* WFe₂CoP₂ (space group No. 31): r2SCAN with spin-orbit coupling, self-consistent MCA constant K from self-consistent r2SCAN calculations 2.62 MJ/m³, self-consistent r2SCAN magnetic anisotropy energy per magnetic atom 0.382 meV